| Formula | Symmetry | Case | Theory | Remark | Result | measured |
|---|---|---|---|---|---|---|
| beta-Si3N4 | - | Fe-on-Si substitution, total magnetic moment 5 μB for q = -1 and 4 μB for q = -2 | DD-r²SCAN | - | transition level above valence band (-1/-2) 4.34 eV; transition level below conduction band (-1/-2) 2.61 eV | - |
| an extra Co atom in hydrogenated amorphous silicon carbide (SiC:H) with 42% H | - | mean over cells' lowest sites | r²SCAN+rVV10 on r²SCAN geometries | not checked against measurements; the glass is a bond-switching model | transition level above valence band (+1/0) 0.73 eV; transition level above valence band (0/-1) 1.76 eV | - |
| ZnGaInO4 | P2/m, No. 10 | W-on-In substitution, ordered cation arrangement, at the In site with 6 O nearest neighbours, mean distance 2.19 Å, net magnetization 1 μB in charge state +2 and 2 μB in charge state +1 | HSE | - | transition level above valence band (+2/+1) 2.62 eV; transition level below conduction band (+2/+1) 0.40 eV | - |
| Si | - | Cl–Sb defect pair (Cl_i–Sb_Si), total magnetic moment 1 μB for q = +1 and 0 μB for q = 0, metastable configuration at q = +1 | HSE | it has rearranged away from the named sites; one charge is never the lowest (negative U); the pair isn't bound at some charges | transition level above valence band (+1/0) 0.44 eV; transition level below conduction band (+1/0) 0.70 eV | - |
| monoclinic Ga2O3 | - | N-on-O substitution, most favourable atomic arrangement for each defect charge | DD-r²SCAN | its two charges lie on unlike sites or axes; not checked against measurements | transition level above valence band (0/-1) 3.38 eV; pressure coefficient of the transition level's height above the valence band (0/-1) 10 meV/GPa; pressure coefficient of the transition level's depth below the conduction band (0/-1) 35 meV/GPa | Ga2O3 (β, C2/m): defect level above the valence band = 0.165 eV (film, for N, acceptor) |
| HfZrO4 | P-1 | Si on Zr's site, an ordered alloy | r²SCAN with HSE06 band edges | the carriers may be the host's own; a charge may not be stable; the host's gap may be too narrow; the carriers probably lie mostly on the host's atoms | transition level above valence band (+4/+2) 0.55 eV; transition level below conduction band (+4/+2) 4.83 eV; transition level above valence band (+2/0) 0.99 eV; transition level below conduction band (+2/0) 4.39 eV | - |
| monoclinic HfO2 | - | N in an interstitial position, total magnetic moment 1 μB for q = 0 and 0 μB for q = -1 | HISS | this method missed its lab check | transition level above valence band (0/-1) 3.23 eV; transition level below conduction band (0/-1) 3.34 eV | - |
| free-standing 2H-WSe2 monolayer with Pt at the W site | - | - | r²SCAN+rVV10 | such values missed their lab check | transition level above valence band (+1/0) 0.20 eV; transition level below conduction band (+1/0) 1.50 eV; transition level relative to the vacuum level (+1/0) -5.14 eV; transition level above valence band (0/-1) 1.15 eV; transition level below conduction band (0/-1) 0.55 eV; transition level relative to the vacuum level (0/-1) -4.19 eV | - |
| B-Ta2O5 | - | Pt-on-Ta substitution | G0W0@r²SCAN + r²SCAN relaxation energies | spin-orbit coupling matters here, and is left out; less sure for a partly filled d or f shell; a charge may not be stable; the host's gap is unsure; not converged with the cell's size; not checked against measurements | transition level above valence band (-1/-2) 3.80 eV; transition level above valence band (-2/-3) 3.85 eV | - |
| Nb on Hf's site beside a vacancy of S in free-standing monolayer 1T-HfS2 | - | - | HSE | the carrier is lower when delocalised; such values missed their lab check | transition level above valence band (0/-1) 2.45 eV; transition level below conduction band (0/-1) -0.27 eV; transition level relative to the vacuum level (0/-1) -4.61 eV | - |
| Al7InN8 | Cm, No. 8 | Fe-on-Al substitution, ordered compound, not a random alloy, Wyckoff site 2a, 4 × N at d_avg = 1.91 Å | DD-RSH-CAM | less sure for a partly filled d or f shell; this method missed its lab check | transition level above valence band (+1/0) 0.43 eV; transition level below conduction band (+1/0) 4.79 eV; transition level above valence band (0/-1) 3.74 eV; transition level below conduction band (0/-1) 1.49 eV | - |
| an extra Ru atom in amorphous Ta2O5 | - | mean over cells' lowest sites | HSE06 on r²SCAN geometries | not checked against measurements; a learned potential made the glass | transition level above valence band (+4/+3) 1.97 eV; transition level above valence band (+3/+2) 2.68 eV; transition level above valence band (+2/+1) 3.38 eV; transition level above valence band (+1/0) 3.43 eV | - |
| H on S's site in free-standing monolayer 1T-SnS2 | - | - | dielectric-dependent range-separated hybrid r²SCAN | such values missed their lab check | transition level above valence band (+1/0) 2.40 eV; transition level below conduction band (+1/0) 1.18 eV; transition level relative to the vacuum level (+1/0) -5.62 eV; transition level above valence band (0/-1) 2.86 eV; transition level below conduction band (0/-1) 0.72 eV; transition level relative to the vacuum level (0/-1) -5.16 eV | - |
| W interstitial inside the layer of free-standing monolayer 2H-WS2 | - | - | HSE | the same atoms are lower as another defect; such values missed their lab check | transition level above valence band (+1/0) 0.17 eV; transition level below conduction band (+1/0) 2.19 eV; transition level relative to the vacuum level (+1/0) -5.94 eV; transition level above valence band (0/-1) 2.47 eV; transition level below conduction band (0/-1) -0.11 eV; transition level relative to the vacuum level (0/-1) -3.64 eV | - |
| Ag substitutional at the Sn site of freestanding single-layer SnO | - | - | rev-vdW-DF2 | such values missed their lab check | transition level above valence band (+1/0) -0.11 eV; transition level below conduction band (+1/0) 3.16 eV; transition level relative to the vacuum level (+1/0) -5.70 eV; transition level above valence band (0/-1) 0.55 eV; transition level below conduction band (0/-1) 2.50 eV; transition level relative to the vacuum level (0/-1) -5.04 eV | - |
| AlSb | - | H-on-Sb substitution | DD-RSH-CAM | spin-orbit coupling matters here, and is left out | transition level above valence band (+2/0) 0.47 eV; transition level below conduction band (+2/0) 1.32 eV; transition level above valence band (0/-2) 0.98 eV; transition level below conduction band (0/-2) 0.81 eV | - |